Computed values

## Sc15In32SbO72 in P3
r²SCAN results
mass per unit volume: 6.23 g cm⁻³
decomposition energy (negative if stable): 51 meV per atom
cohesive energy: 5.29 eV atom⁻¹

## YTiSbO6 in P312
r²SCAN results
mass per unit volume: 5.23 g cm⁻³
decomposition energy (negative if stable): 19 meV per atom
cohesive energy: 5.97 eV atom⁻¹

## Sr10MnRu4O20 in I4/m
r²SCAN results
mass per unit volume: 5.72 g cm⁻³
decomposition energy (negative if stable): 4 meV per atom
cohesive energy: 5.38 eV atom⁻¹
density of states at the Fermi level: 0.08 per eV per atom

## Zr3Fe4Si4 in Immm
r²SCAN results
mass per unit volume: 6.24 g cm⁻³
decomposition energy (negative if stable): 18 meV per atom
cohesive energy: 5.57 eV atom⁻¹
density of states at the Fermi level: 0.48 per eV per atom

## Er2Mo2C3 in C2/m
r2SCAN+rVV10 results
mass per unit volume: 9.32 g cm⁻³
decomposition energy (negative if stable): -58 meV per atom
density of states at the Fermi level: 0.22 per eV per atom

## Sc15CoGe32 in Cm
r²SCAN results
mass per unit volume: 5.80 g cm⁻³
decomposition energy (negative if stable): 67 meV per atom
cohesive energy: 4.44 eV atom⁻¹
density of states at the Fermi level: 0.38 per eV per atom

## Ba2Mg16Ga in C2/m
r²SCAN results
mass per unit volume: 2.48 g cm⁻³
decomposition energy (negative if stable): 9 meV per atom
cohesive energy: 1.90 eV atom⁻¹
density of states at the Fermi level: 0.45 per eV per atom

## Y7V8MoO32 in C2
r2SCANh results
mass per unit volume: 4.94 g cm⁻³
decomposition energy (negative if stable): 73 meV per atom

## Ba2Ag2Te3 in C2/m
SCAN results
mass per unit volume: 6.19 g cm⁻³

## AcFeN2 in P3121
r2SCAN+rVV10 results
mass per unit volume: 8.24 g cm⁻³
decomposition energy (negative if stable): -109 meV per atom
cohesive energy: 5.58 eV atom⁻¹

## Zn4BeS5 in I-4
r²SCAN results
mass per unit volume: 3.89 g cm⁻³
decomposition energy (negative if stable): 9 meV per atom
cohesive energy: 3.47 eV atom⁻¹

## CaLu2O4 in Cmcm
r²SCAN results
mass per unit volume: 8.08 g cm⁻³
decomposition energy (negative if stable): 44 meV per atom
cohesive energy: 6.79 eV atom⁻¹
measured: CaLu2O4 (CaFe2O4 type, Pnma): density = 8.09 g/cm³ (single crystal, X-ray diffraction)

## Pt12Si5 in I4/m
r²SCAN results
mass per unit volume: 16.42 g cm⁻³
decomposition energy (negative if stable): 122 meV per atom
cohesive energy: 5.96 eV atom⁻¹
density of states at the Fermi level: 0.35 per eV per atom
measured: density = 16.11 g/cm³ (β, Ni12P5 type)

## Ba3ZnO4 in R-3c
r2SCAN+rVV10 results
mass per unit volume: 6.12 g cm⁻³
decomposition energy (negative if stable): 29 meV per atom
cohesive energy: 5.04 eV atom⁻¹

## cubic cesium tin tribromide in Pm-3m
r2SCAN+rVV10 results
mass per unit volume: 4.24 g cm⁻³
decomposition energy (negative if stable): 6 meV per atom
cohesive energy: 3.09 eV atom⁻¹

## Tb2Ir2Ga in C2/c
r²SCAN results
mass per unit volume: 12.65 g cm⁻³
decomposition energy (negative if stable): -19 meV per atom
density of states at the Fermi level: 0.60 per eV per atom